With PBE+D3(BJ), we obtain for the (010) surface of Ca2SnO4 in Pbam (9.7 Å film) a computed minimum direct energy gap of 2.768 eV. When bulk Ca2SnO4 (Pbam) is measured, the band gap is 5.05 eV. Calculations on a two-dimensional (2D) nanosheet of ordered WSe₁.₅Te₀.₅ in #31 (2-layer-thick film) with HSE06@PBE yield a computed minimum direct energy gap of 1.563 eV. With PW91, we obtain for the (001) surface of TiW4 in C2/m (8.2 Å film) an electron work function of 3.56 eV. With MACE-MPA-0 (machine-learned potential), we obtain for a (0001) slab of MoRu₃ in #194 (8.6 Å thick film) a specific surface energy of 2.45 J m⁻². With PBEsol, we obtain for Cu6SbAsSe8 in Amm2 a volume of 21.7 A^3/atom. Calculations on a (11-20) slab of ordered HgS₀.₅Se₀.₅ in #156 (4.3 Å thick film) with PBE yield an EA of 3.97 eV. Calculations on Zr₂Ti₂NbN₅ in #12 with PBEsol yield a volume of 10.6 A^3/atom. With PBE, we obtain for a film with its surfaces parallel to the (100) planes of SnO₂ (≈7 Å thick, O → S substitution at the outermost O sites) a mean nearest-neighbour (NN) spacing of 2.151 Å, a height difference Δz between the highest and lowest atoms of 8.153 Å and a distance from a substituted site to the nearest host atom in the film of 2.390 Å. Calculations on P substituting for S (next to 4 Cd) in Cd3Hg2S3Se2 in R3m (1 in 12) with LDA (remark: doubtful: it includes the strain energy of another functional's geometry) yield a ΔE_sub of 2.22 eV. With WC, we obtain for a (100) slab of In₂AlSb₃ in #119 (9.1 Å thick film) (remark: doubtful: it includes the strain energy of another functional's geometry) a specific surface energy of 0.52 J m⁻². With revPBE, we obtain for RhPbBi in Ima2 (remark: doubtful: it includes the strain energy of another functional's geometry) a formation energy from the elements of -0.01 eV atom⁻¹. Calculations on a (110) slab of ordered Ta₀.₅Nb₀.₅Ga₃ in #67 (6.9 Å thick film) with PBE yield a density of states within about 0.2 eV of the Fermi energy of 0.583 states/eV per atom. Calculations on a (010) slab of Ca₂Ge in #62 (9.6 Å thick film) with HSE06 yield a computed band gap Eg of 0.40 eV. Calculations on neutral Alᵢ in ordered In₀.₄Ga₀.₂Al₀.₄P in #8 (30-atom host supercell, chemical potentials taken from the elemental phases) with PBE+D3(BJ) (remark: doubtful: it includes the strain energy of another functional's geometry) yield a ΔEf of 3.36 eV. With PBE, we obtain for a two-dimensional (2D) nanosheet of SbN (remark: doubtful) a unit cell dimension b of 4.149 Å. With PBE, we obtain for Mn_Cd (site 5 of 6) in Cd₃S₂Se in #156 (1 in every 18 substituted) a ΔE_sub of 0.40 eV. Calculations on Fe_Ga in ordered In₀.₅Ga₀.₅Se in #164 (biaxial ε∥ = -1.2% on (0001), 12.5% Fe) with LDA (remark: doubtful) yield a total spin magnetic moment of the cell of 3.075 μ_B and a maximum spin magnetic moment on a single atom of 3.030 μ_B. With PBE, we obtain for the (010) surface of W2GeSi3 in Amm2 (9.2 Å film) a specific surface energy of 2.06 J m⁻². With LDA, we obtain for cubic SrSnO₃ a max. Γ phonon freq. (computed cell) of 839.4 cm^-1. With HSE06@PBE, we obtain for ordered Cd₀.₇₅Zn₀.₂₅Te₀.₅Se₀.₅ in #35 a computed band gap Eg of 1.16 eV. Calculations on Sb_Ge (site 5 of 6) in ordered Sn₀.₄Ge₀.₆ in #8 (doped with 5.56% antimony) with PBE+D3 yield a density of states within about 0.4 eV of the Fermi energy of 0.124 states/eV per atom. With r²SCAN+D3(BJ)-ATM, we obtain for Sc3In5BAl3N12 in P31m a hole conductivity effective mass (directional harmonic mean) of 0.856 mₑ. Calculations on a neutral C vacancy in tetragonal SrC2 in I4/mmm (48-atom cell) with r²SCAN yield a mean radial shift ⟨Δr⟩ of the defect's first neighbours (negative if inward) of -0.383 Å and a maximum host-atom displacement Δr_max of 0.383 Å. With LDA (VWN)+SOC, we obtain for a two-dimensional (2D) nanosheet of Bi₂Te₂Se in #166 (2-layer-thick film) a computed band gap Eg of 0.00 eV. In experiments on bulk Bi2Te2Se (R-3m), the band gap is 0.3 eV.